Na3IrO4 (Cmmm)
functional: r2SCAN meta-GGA
net magnetic moment μ: 0.00 μB/atom